Computed values

monoclinic selenium tetrafluoride (#4) by vdW-DF-cx (remark: doubtful: it relaxed to a cell whose proportions differ from the given one's by over 8%; without LO-TO splitting) => highest Γ-point phonon frequency 645 cm^-1
Ba2LuAuO6 (Fm-3m) by r²SCAN => CBM effective mass 0.44 m_e
tetragonal La₂AgAl₇ (#115) by HSE06 => theoretical band gap 0.00 eV
monoclinic Sr₄O₂I₃Br (#8) by r²SCAN => theoretical band gap 3.97 eV
trigonal tin dioxide (#154) by r²SCAN => ΔH_f -1.45 eV per atom; vs lab value: SnO2 (tetragonal, P42/mnm): formation enthalpy = -2.006 eV/atom (298 K)
KRbRuS2Cl4 (I-4m2) by SCAN+rVV10 => volume per atom 24.7 Å^3/atom
monoclinic In₂ZrF₆ (#12), under uniaxial strain of +2% in the [100] direction by PBEsol (remark: without LO-TO splitting) => highest Γ-point phonon frequency 565 cm^-1
Heusler ZrPd2Al (Fm-3m), +3% biaxial strain in the (001) plane by WC (remark: without LO-TO splitting) => highest Γ-point phonon frequency 268 cm^-1
cubic Y₃AlN (#221) by BLYP => lowest zone-center optical phonon frequency (negative if imaginary) 129.9 cm^-1
orthorhombic Ru₂AgCu₃ (#38), under 6 GPa by r²SCAN => volume per atom 13.0 Å^3/atom
BaMo2O4 (Imma) by HSE06 => magnetic moment 0.00 μB per atom
CdC2N2Se2 (C2/c) by PET-OMat-S (machine-learned potential) => ΔH_f 0.19 eV per atom
HfTiO (P3m1) by MACE-MPA-0 (machine-learned potential) => lowest zone-center optical phonon frequency (negative if imaginary) 114.4 cm^-1
Mg2AgAlSe4 (I-42m) by HISS => lowest zone-center optical phonon frequency (negative if imaginary) 52.60 cm^-1
monoclinic YHTeSe (#6) by HSE06+D3 => calculated density 4.455 g/cm^3, mean NN distance 2.246 Å, unit-cell edge length a 5.875 Å, b lattice parameter 4.257 Å, c 8.838 Å, angle between the a and c axes of the conventional cell 91.29 °
orthorhombic ordered Ge₀.₅Si₀.₅O₂ (#65), +1% biaxial strain parallel to (001) by r²SCAN => maximum first-shell bond length around germanium 1.944 Å, perpendicular strain ε_⊥ along the (001) normal -0.540 %